an O vacancy near the interface of monoclinic HfO₂(001) on amorphous SiO₂ (0.5 Å into the monoclinic HfO2 from interface 2) was studied in DFT (r2SCAN) (remark: one site in one model; one charge is only metastable; the same calculation in HSE06 missed its lab check), where its (-1/-2) charge transition level above the VBM of monoclinic HfO₂ equals 4.96 eV.